First-principles data

Calculations on ordered Mg0.2Zn0.8O (space group Cmc21) with r2SCAN yield a static dielectric constant of 8.2. Calculations on Gd3Ni7B2 (space group P63/mmc) with r2SCAN (remark: the magnetic order is undecided) yield a net magnetic moment of 0.60 μB per atom. Experimentally, it has a saturation moment per atom of 1.74 μB (4.2 K, at 7 T). With r2SCAN+rVV10, we obtain for ordered CaTe0.25Se0.75(11-23) surface (space group R3m) a surface energy of 0.58 J/m². With r2SCAN+rVV10, we obtain for MnNi6As (space group P4/mmm) a formation energy of -0.18 eV per atom.